First-principles data

Crystal & Space group & System & Functional & Remark & Result \\
\hline
Mn3RhN & #221 & +1.2% biaxial strain in the (001) plane & PBE & doubtful & mean density of states in a window of roughly ±0.2 eV centred on E_F 1.312 states/eV per atom \\
rutile WO2 & #136 & -1.5% biaxial strain in the (001) plane & PBEsol & - & mean density of states in a window of roughly ±0.2 eV centred on E_F 0.264 states/eV per atom \\
ordered Zr2Al0.5In0.5N & #187 & - & r2SCAN & - & mean density of states in a window of roughly ±0.2 eV centred on E_F 0.366 states/eV per atom \\
TiCoPtAl & #47 & -2.4% biaxial strain in the (001) plane, other dimensions held & PBE & - & mean density of states in a window of roughly ±0.2 eV centred on E_F 0.738 states/eV per atom; Fermi velocity averaged over the Fermi surface 3.177 10⁵ m/s; spin polarisation near the Fermi level 24.59 %; highest spin moment of any atom 0.789 μ_B; E_strained − E_unstrained 23.66 meV/atom; half-trace of the in-plane stress tensor (compression negative) -11.10 GPa \\
ZrSnSe4 & - & two-dimensional (2D) nanosheet, -2.4% biaxial strain in its plane & r2SCAN & - & mean density of states in a window of roughly ±0.2 eV centred on E_F 0.132 states/eV per atom; E_strained − E_unstrained 12.27 meV/atom; average in-plane stress σ_2D (+ tensile, − compressive) -2.040 N/m \\
W2MoGeSi5 & Cm & +1.5% biaxial strain in the (001) plane, other dimensions held & LDA & doubtful & mean density of states in a window of roughly ±0.2 eV centred on E_F 0.118 states/eV per atom \\
Si2GeSn & R3m & +1.5% biaxial strain in the (10-10) plane & PBE & - & mean density of states in a window of roughly ±0.2 eV centred on E_F 0.065 states/eV per atom; E_strained − E_unstrained 4.406 meV/atom; half-trace of the in-plane stress tensor (compression negative) 1.899 GPa \\
HfTiV2N4 & P2/m & +3% biaxial strain in the (001) plane, other dimensions held & PBEsol & - & mean density of states in a window of roughly ±0.2 eV centred on E_F 0.574 states/eV per atom; E_strained − E_unstrained 34.62 meV/atom; half-trace of the in-plane stress tensor (compression negative) 18.60 GPa \\
Cd2Si2P3I3 & Cm & - & PBE+D2 & - & mean density of states in a window of roughly ±0.2 eV centred on E_F 0.212 states/eV per atom \\
SrScIr4 & #216 & +3% biaxial strain in the (001) plane & PBE & - & mean density of states in a window of roughly ±0.2 eV centred on E_F 0.794 states/eV per atom \\
AuAg2In2 & #41 & at 4 GPa & PBE & doubtful & mean density of states in a window of roughly ±0.2 eV centred on E_F 0.372 states/eV per atom \\
TiNbCN & P4/mmm & - & PBEsol & - & mean density of states in a window of roughly ±0.2 eV centred on E_F 0.376 states/eV per atom; Fermi velocity averaged over the Fermi surface 7.274 10⁵ m/s \\